Ga2AlAs3 in #9 by PBEsol+D3 -> energy of formation -0.3 eV per atom
GeBi2Te4 in #166, 2D sheet, layer count 1 by PET-MAD-S 1.6 (machine-learned potential) (remark: doubtful: it includes the strain energy of another functional's geometry) -> energy of formation -0.2 eV per atom
Al2PAs in #160 by DFT-LDA (remark: doubtful: it includes the strain energy of another functional's geometry) -> energy of formation -0.5 eV per atom
TaNbCo3Ga in P-6m2 by AM05 -> energy of formation -0.3 eV per atom
GeSb2SeTe3 in #160, 2D sheet, layer count 1 by DFT-LDA -> energy of formation -0.1 eV per atom
Mg5ZnO6 in #157 by DFT (PBE) -> energy of formation -2.5 eV per atom
Zn4Se3S in #221 by DFT (PBEsol) -> energy of formation -0.4 eV per atom
Au3CuSn4 in C2/m by PBEsol+D3(BJ) (remark: doubtful: it includes the strain energy of another functional's geometry) -> energy of formation -0.2 eV per atom
Ba4Ta2O9 in #176 by DFT (PBEsol) -> energy of formation -3.0 eV per atom
TaNbN2 in #187 by DFT (PBE) -> energy of formation -1.1 eV per atom
MgSnAs2 in #160 by r2SCAN meta-GGA (remark: doubtful: it includes the strain energy of another functional's geometry) -> energy of formation -0.4 eV per atom
Ga4TeSe3 in #8, 2D sheet, layer count 1 by PBE+D3(BJ) -> energy of formation -0.4 eV per atom